Calculated properties

Na2HgOBr2 in No. 63 / r²SCAN+rVV10 / mercury electric field gradient (Vzz): -62.5 ×10²¹ V/m² / EFG asymmetry parameter η at the Hg site: 0.03
Cu2ZnSiTe3S in No. 8, H interstitial (H_i) / HSE06 / (+1/-1) transition level above the valence band: 0.29 eV / (+1/-1) transition level below the conduction band: 0.82 eV
Ti2In5 on InGaAs2(001) / r²SCAN with HSE06 band edges (remark: this method failed its lab check) / ΦBn: -0.14 eV
HfTa3Mn8 in No. 156 / r2SCAN / distance to the convex hull: 36 meV/atom